formula & space group & case & theory & result & lab value \\
\hline
ReMo3S8 & P-6m2 & under an applied pressure of 1.5 GPa & PBE+D3(BJ) & lattice constant a 3.127 Å; lattice constant c 23.59 Å; density 6.070 g/cm³; mean distance to the nearest neighbour 2.394 Å & - \\
zinc-blende InP & F-43m, No. 216 & - & DFT (PBE) & lattice constant a 5.954 Å; density 4.587 g/cm³; mean distance to the nearest neighbour 2.578 Å & a = 5.9 Å (zincblende, 298 K), density = 4.78 g/cm³ (single crystal, 298 K) \\
Ru5Cu2Al3 & P2/m & at 20 GPa & DFT (PBEsol) & lattice constant a 6.442 Å; lattice constant b 2.889 Å; lattice constant c 6.455 Å; density 9.860 g/cm³; mean distance to the nearest neighbour 2.486 Å; shortest distance from Ru to its first shell of neighbours 2.481 Å & - \\
C$_{3}$Ge$_{2}$Si$_{4}$Sn & P3m1, No. 156 & under an applied pressure of 5 GPa & DFT (PBEsol) & lattice constant a 3.411 Å; lattice constant c 14.54 Å; density 4.674 g/cm³; mean distance to the nearest neighbour 1.990 Å; shortest distance from Si to its first shell of neighbours 1.849 Å; longest distance from Si to its first shell of neighbours 2.037 Å & - \\